Calculated properties

When the band of the bend of CH bonded to two C and Ru (mixed with the C-C stretch of CH bonded to two C and Ru; the highest in wavenumber of 5 such; 2 modes per cell) at the reacting site before the step O-Ru(C5H5)* + H2O + H2O → O-Ru(OH)* + CpH + H2O (earlier: RuCp2 binds at O-H and loses Cp as CpH) on hydroxylated α-cristobalite SiO₂(101) (single silanols, 4.9 OH/nm²) (1.6 nm² cell) is calculated with r²SCAN+rVV10 (remark: such values missed their lab check in r2SCAN+rVV10), the harmonic wave number of the lowest-energy mode in the band is 1407 cm^-1 and the highest harmonic frequency in the band is 1427 cm^-1.